r2SCAN on r2SCAN+rVV10 geometries run on hydroxylated monoclinic ZrO2(-111), with 4.5 bridging OH per nm², surface Zr atom (bonded to 6 O, and to N of the adsorbate; 1.6 Å below the adsorbate-free surface's top heavy atom) beside intact adsorbed NF3, coverage 0.75 per nm² (remark: at best metastable, as a reacted form is lower) finished: Zr Bader charge (ground state) = 2.62 e, Bader charge on core-ionised Zr, counting the hole's positive charge = 2.67 e
LAK on r2SCAN geometries run on P63mc phase of ZnO incorporating 1.2×10²¹ Ge atoms per cm³ in place of 2.78% of its Zn atoms, periodic doping, neutral charge state, lattice vectors held at pristine r2SCAN values, 3m symmetry at the dopant, SOC off (remark: the same calculation in HSE06 missed its lab check; another form is close in energy, and other methods may prefer it) finished: electron optical effective mass = 0.568 m0, Drude plasma frequency = 2.39 eV
PBE0-D3(BJ)/SMD//B3LYP-D4 run on HF2⁻-induced Ge–Ge cleavage of Ge(GeH3)(OH)F-GeH3 in water (cluster model for Ge), 1 M etchant, 3 more waters treated explicitly, associative channel (remark: this method missed its lab check; the vibrations don't confirm a saddle) finished: Gibbs energy change at 25 °C on going from the separated reactants to transition state 1 (Ge-F formation accompanied by 2 H transfers) = 35.2 kJ mol⁻¹
r2SCAN on HSE06 geometries run on cubic magnesium monoxide (MgO) [Fm-3m], Sn-on-Mg substitution (Sn_Mg), charge +1, spin 1/2, about Oh symmetry, nucleus: O with 5 Mg at 2.07 to 2.16 Å and 1 Sn at 2.18 Å, 2.18 Å from the atom with the most spin, mean of 6 alike (remark: this charge is never the stable one) finished: ¹⁷O quadrupolar coupling constant CQ = -1.66 MHz, spin density integrated over the atom's Voronoi cell = 0.091 electrons